Computed values

PBE predicts that ordered In0.5Ga0.375Sc0.125N (Pm) has a density of 6.010 g/cm³, a mean distance to the nearest neighbour of 2.038 Å, a lattice constant a of 5.947 Å, a lattice constant b of 3.435 Å, a lattice constant c of 11.16 Å and a β of the conventional cell of 90.05 °. PBEsol predicts that InGa2P2Sb (I-4m2) (in the unit cell of InGa2As2Sb) has a lowest optical phonon at the zone centre (negative if imaginary) of 62.68 cm⁻¹. PBEsol predicts that ScInO3 (R32) (remark: doubtful) has a hole mass (harmonic mean over directions) of 1.394 m_e. PBE gives Ca2TiRuO6 (P4/mmm) a density of states within about 0.2 eV of the Fermi level of 0.337 states/eV per atom and a spin polarisation near the Fermi level of 24.45 %. PBE predicts that ZrTi4N5 (Immm) (-1% biaxial strain in the (001) plane) has a calculated band gap of 0.0 eV. HSE06 gives MgGeNBi (P3m1) a calculated band gap of 0.0 eV. PBEsol predicts that CdMn2Te3 (P3m1) (+1% uniaxial deformation along [0001]) has a density of states within about 0.4 eV of the Fermi level of 0.304 states/eV per atom and a largest spin moment on one atom of 4.168 μB. PET-MAD-S 1.6 (machine-learned potential) predicts that Ge2SiC (P-4m2) (+2% biaxial strain in the (001) plane, other dimensions held) has an energy relative to the unstrained cell of 9.580 meV/atom and a mean in-plane stress, positive in tension of 4.492 GPa. r2SCAN predicts that Bi2RuFeO6 (C2/m) (at 1.5 GPa) has a lattice constant a of 5.883 Å, a lattice constant b of 5.421 Å, a lattice constant c of 7.877 Å, a density of 8.871 g/cm³, a mean distance to the nearest neighbour of 2.025 Å and a shortest distance from Bi to its first shell of neighbours of 2.181 Å. LDA predicts that PbSiSb2 (R3m) has a density of states within about 0.2 eV of the Fermi level of 0.319 states/eV per atom and a mean Fermi velocity of 5.349 10⁵ m/s. revPBE+D3(BJ) predicts that CsCl-type LaHg (Pm-3m) has a density of states within about 0.2 eV of the Fermi level of 1.395 states/eV per atom, a mean Fermi velocity of 3.342 10⁵ m/s, a shear modulus (Hill average) of 17.35 GPa, a Young's modulus (Hill average) of 47.02 GPa, an elastic constant C11 of 63.66 GPa and an elastic constant C12 of 49.44 GPa. PBE predicts that stishovite (SiO2) ([001]–[100] shear strain: +2.4%) has a mean distance to the nearest neighbour of 1.763 Å, a shortest distance from Si to its first shell of neighbours of 1.763 Å and a longest distance from Si to its first shell of neighbours of 1.837 Å. LDA gives Mg2CdSnO4 (P4mm) (remark: doubtful: the gap is so narrow that the bands may be inverted) an electron effective mass of 0.21 electron masses. PBE gives TaAl (P-6m2) a volume of 17 Å³ per atom. PW91 predicts that La4N2Te3 (Pnnm) (remark: doubtful: it includes the strain energy of another functional's geometry) has a formation energy of -1.6 eV per atom. SevenNet-l3i5 (machine-learned potential) gives Ag2In (P6_3/mmc) a formation energy of 0.0 eV per atom.